Compound	Symmetry	Case	Method	Remark	Substitution energy E_sub [eV]
NbWS₂Se₂	#8	antimony atom occupying a sulfur lattice site (next to 2 Nb and 1 W), 1 in every 12 substituted	optB88-vdW	doubtful: it includes the strain energy of another functional's geometry	3.06